r2SCAN+U, scaled to measurement gives rhombohedral MgAl2Se2S2 [R-3m, rhombohedral] an energy of Mn²⁺'s emission from r2SCAN+U of 1.70 eV.
r2SCAN gives Cr7TiO12 [P1] a magnetic moment of 0.1 μB per atom.
r2SCAN+rVV10 predicts that orthorhombic HfAsSe [Immm, orthorhombic] has a volume of 20 Å³ per atom.
r2SCAN+rVV10 predicts that CaSnSe2 [P4/mmm] has a formation energy of -1.4 eV per atom.